Task: estimate the MS-PBEl result for hexagonal Bi1 Cu2 (P63/mmc).
Answer: volume 18 Å3/atom

Task: estimate the DFT-r2SCAN result for orthorhombic As1 B7 N3 P3 (Imm2) (at 4 GPa).
Answer: calculated smallest direct gap 0.510 eV

Q: What does DFT-r2SCAN give for monoclinic Al1 As1 S2 (P2/c)?
A: The N(E) within ~0.2 eV of E_F is 0.157 states/eV per atom.

Task: estimate the MACE-MPA-0 (machine-learned potential) result for A15 Zr3Au.
Answer: formation energy -0.4 eV atom⁻¹

Q: What does GW (G0W0 from HSE06) give for Cu2GeS2Te (Imm2)?
A: The calculated smallest direct gap is 1.113 eV.

Task: estimate the LDA (VWN) result for hexagonal Al3 Cr1 Si2 Zr3 (P-62m).
Answer: total magnetic moment per atom 0.1 μB per atom

Task: estimate the DFT-HSE06 result for tetragonal Mn1 Ni1 Rh1 Ta1 (I-4m2) (+1.5% uniaxial strain along [001], other dimensions held) (remark: doubtful: it relaxed to a cell whose proportions differ from the given one's by over 8%).
Answer: total magnetic moment per atom 0.0 μB per atom

Task: estimate the DFT-PBEsol result for trigonal Ge3 Ni1 Pt2 Ti3 (P3m1) (remark: without LO-TO splitting).
Answer: top zone-centre optical mode 308 cm^-1

Task: estimate the DFT (LDA) result for tetragonal In1 Ni2 U2 (P4/mbm).
Answer: N(E) within ~0.2 eV of E_F 2.373 states/eV per atom, spin polarization P close to the Fermi level 68.18 % and largest atomic spin magnetic moment 0.883 μ_B

Task: estimate the DFT (LDA) result for hexagonal Al1 C2 V4 Zn1 (P-6m2).
Answer: N(E) within ~0.2 eV of E_F 0.590 states/eV per atom

Q: What does revTPSS give for trigonal Mo3 Se2 Te6 Zr1 (P3m1) (remark: doubtful: it includes the strain energy of another functional's geometry)?
A: The formation energy is -0.5 eV atom⁻¹.

Task: estimate the TASK result for orthorhombic Mo1 Ni1 O6 Te1 (P21212) (remark: not the ground state).
Answer: largest atomic spin magnetic moment 1.714 μ_B